crystal & symmetry & method & length of lattice vector a [Å] & unit cell dimension b [Å] & lattice constant c [Å] & mass per unit volume [g cm⁻³] & average nearest-neighbor distance ⟨d$_{NN}$⟩ [Å] & shortest Ge–neighbor distance in the first coordination shell [Å] \\
\hline
Ba3Ga2Ge2 & Immm & r2SCAN & 4.336 & 5.086 & 19.80 & 5.300 & 2.947 & 2.589 \\